Simulation summary

monoclinic Hf6C5 (No. 12); r2SCAN; elastic constant (C44): 167 GPa; elastic constant (C55): 170 GPa; elastic constant (C66): 163 GPa; elastic constant (C15): -7.8 GPa; elastic constant (C25): 11.4 GPa; elastic constant (C35): 1.6 GPa
orthorhombic RbOH (No. 36); r2SCAN; elastic constant (C44): 15.6 GPa; elastic constant (C55): 21.2 GPa; elastic constant (C66): 6.4 GPa
orthorhombic Cr3AlB4 (No. 47); r2SCAN; elastic constant (C11): 426 GPa; elastic constant (C12): 89.4 GPa; elastic constant (C13): 93.5 GPa; elastic constant (C22): 552 GPa; elastic constant (C23): 97.6 GPa; elastic constant (C33): 480 GPa
BaAgInTe3 (P21/m); r2SCAN+rVV10; elastic constant (C44): 17.4 GPa; elastic constant (C55): 12.3 GPa; elastic constant (C66): 13.0 GPa; elastic constant (C15): 2.6 GPa; elastic constant (C25): 5.8 GPa; elastic constant (C35): -0.1 GPa
Ba2ZnSn2 (C2/m); r2SCAN; elastic constant (C46): -2.5 GPa
Pt6Ga2B (Fm-3m); r2SCAN (remark: elastically unstable); elastic constant (C11): 270 GPa; elastic constant (C12): 195 GPa; elastic constant (C44): -32.3 GPa
orthorhombic Nb5Sn (No. 65); r2SCAN; elastic constant (C11): 230 GPa; elastic constant (C12): 135 GPa; elastic constant (C13): 137 GPa; elastic constant (C22): 254 GPa; elastic constant (C23): 128 GPa; elastic constant (C33): 241 GPa
monoclinic Ca2Sb2O2Se3 (No. 12); r2SCAN (remark: elastically unstable); elastic constant (C46): -13.5 GPa
monoclinic Cs(NH3)OH (No. 14); r2SCAN+rVV10; elastic constant (C11): 41.3 GPa; elastic constant (C12): 20.5 GPa; elastic constant (C13): 15.7 GPa; elastic constant (C22): 36.0 GPa; elastic constant (C23): 17.2 GPa; elastic constant (C33): 38.6 GPa
monoclinic Cu(BF4)2 (No. 12); r2SCAN+rVV10; elastic constant (C44): 14.0 GPa; elastic constant (C55): 20.2 GPa; elastic constant (C66): 6.6 GPa; elastic constant (C15): -9.2 GPa; elastic constant (C25): -3.5 GPa; elastic constant (C35): -1.7 GPa
GdAu (Cmcm); r2SCAN; elastic constant (C44): 33.6 GPa; elastic constant (C55): 47.8 GPa; elastic constant (C66): 7.3 GPa
cubic V6RhIr (No. 200); r2SCAN; elastic constant (C11): 465 GPa; elastic constant (C12): 135 GPa; elastic constant (C44): 104 GPa
Ge4SeS3 (P-1); r2SCAN+rVV10; elastic constant (C44): 20.4 GPa; elastic constant (C55): 19.9 GPa; elastic constant (C66): 17.1 GPa; elastic constant (C14): -0.2 GPa; elastic constant (C15): -0.5 GPa; elastic constant (C16): 19.2 GPa
monoclinic CeCuSe2 (No. 14); r2SCAN; elastic constant (C46): -3.0 GPa
orthorhombic LaY4Sb5 (No. 71); r2SCAN+rVV10; elastic constant (C44): 25.8 GPa; elastic constant (C55): 68.3 GPa; elastic constant (C66): 26.1 GPa
monoclinic Ba2Ti3S8 (No. 12); r2SCAN+rVV10; elastic constant (C11): 91.3 GPa; elastic constant (C12): 27.9 GPa; elastic constant (C13): 49.9 GPa; elastic constant (C22): 77.0 GPa; elastic constant (C23): 46.2 GPa; elastic constant (C33): 96.4 GPa